Computed values

crystal; case; functional; remark; result
beta-Si3N4; interstitial rhodium atom (Rh(i)), spin magnetic moments of 1 and 2 μB in charge states +2 and +1, respectively; hybrid DFT (HSE06); such values missed their lab check; "relaxation energy in charge state +2, from the equilibrium geometry of charge state +1 0.90 eV; Huang–Rhys factor for lattice relaxation after the charge-state change +1 → +2, evaluated in charge state +2 15; ħΩ (charge +2, +2/+1 configuration coordinate) 52 meV; relaxation energy in charge state +1, from the equilibrium geometry of charge state +2 0.98 eV; Huang–Rhys factor for lattice relaxation after the charge-state change +2 → +1, evaluated in charge state +1 18; ħΩ (charge +1, +2/+1 configuration coordinate) 49 meV"
substitutional F on the O site in amorphous In-Ga-O (In:Ga = 1:2); O position with first-shell Ga at 1.88, 1.91, 1.95 Å in the undefected host, E_F at the CB minimum, (1/2)F2 and (1/2)O2 as energy references; hybrid DFT (HSE06); "a learned potential made the glass; not checked against measurements; one site in one model"; "defect formation energy E^f[X^q] for q = +1 -0.44 eV; defect formation energy E^f[X^q] for q = -1 1.17 eV"